Computed values

DFT-HSE06 run on CsRbMgCrH6 (P3m1), spins alternating (10-11) planes finished: calculated band gap = 2.19 eV
DFT-r2SCAN run on Ag3RbS2 (C2/m) finished: hole mass (harmonic mean over directions) = 0.786 m_e
SCAN run on CsTlSe (P4/nmm) (remark: doubtful) finished: mean electron mass = 0.50 electron masses
PET-OMAD-S (machine-learned potential) run on Au2ZnGa3 (P42/mcm) finished: energy of formation = -0.22 eV per atom
TPSS run on In3ScO6 (R-3), +5.4% shear strain between [11-20] and [0001] finished: mean electron mass = 0.25 electron masses
PET-OMat-S (machine-learned potential) run on GaGeP (P3m1) finished: lowest optical phonon at the zone centre (negative if imaginary) = 61.75 cm⁻¹
SevenNet-0 (machine-learned potential) run on ClInO3Se (P2_1/m) finished: lowest optical phonon at the zone centre (negative if imaginary) = 49.77 cm⁻¹
DFT-r2SCAN run on La2NbO8Ta (C2), +1.6% biaxial strain parallel to (100), zero out-of-plane strain finished: energy relative to the unstrained cell = 5.153 meV/atom, mean in-plane stress, positive in tension = 3.932 GPa
DFT-r2SCAN run on MoPt14V (Imm2) finished: volume = 15.2 Å³ per atom
optPBE-vdW run on CuF4Pb (C2/m) finished: largest spin moment on one atom = 0.681 μB
vdW-DF2 run on Al4MoPt2 (R-3m) (remark: doubtful: it includes the strain energy of another functional's geometry) finished: energy of formation = -0.68 eV per atom
vdW-DF-cx run on yttrium oxytelluride (I4/mmm), +2% biaxial strain parallel to (110), zero out-of-plane strain (remark: doubtful) finished: mean electron mass = 1.80 electron masses
GFN1-xTB (tight binding) run on titanium diselenide (P4_2/mnm) (remark: doubtful: it relaxed to a cell whose proportions differ from the given one's by over 8%) finished: density of states within about 0.2 eV of the Fermi level = 1.525 states/eV per atom
vdW-DF run on AuCdKS2 (P2/c), uniaxially strained by +1% along [100] finished: calculated band gap = 2.23 eV
HSE06+D3(BJ) run on C2N2Se3 (Pnma), at 3 GPa finished: calculated band gap = 2.70 eV
MACE-MPA-0 (machine-learned potential) run on Cr2Co2C (R-3m) finished: shear modulus (Hill average) = 91.60 GPa, Young's modulus (Hill average) = 240.5 GPa, elastic constant C11 = 335.8 GPa, elastic constant C12 = 135.0 GPa, elastic constant C13 = 147.1 GPa, elastic constant C33 = 404.8 GPa
mBJ run on BaCdO2 (P4/nmm) finished: calculated smallest direct gap = 3.265 eV
DFT-HSE06 run on Al3IrMo3Pt (P3), ordering with P3 symmetry, 58% of pairs unlike finished: density of states within about 0.4 eV of the Fermi level = 0.569 states/eV per atom
DFT-HSE06 run on Ag2Cl6KP (R3), (0001) in-plane biaxial strain of +1% finished: mean electron mass = 0.96 electron masses
DFT-HSE06 run on Ga2HfMgO6 (R3) finished: calculated smallest direct gap = 5.498 eV
DFT-HSE06 run on AgScSe2 (P3m1) finished: calculated band gap = 2.12 eV
PET-OMat-S (machine-learned potential) run on Mn2PRh3 (P-3m1) finished: volume = 13.6 Å³ per atom
DFT-PBEsol run on Mn3Si4 (I4/mmm), AFM stacking of FM (100) layers finished: density = 6.059 g/cm³, mean distance to the nearest neighbour = 2.362 Å
rVV10 run on Br8C10 (P2_1/c) finished: mean electron mass = 1.23 electron masses